We ran r²SCAN on diffusion of the pair of substitutional S and a vacancy on Al sites along the Σ3 (112)[1-10] symmetric tilt grain boundary in L12 Al3Sc (remark: not checked against measurements) and found that its E<sub>seg</sub> relative to the same defect in bulk Al<sub>3</sub>Sc (negative = bound) is -1.83 eV.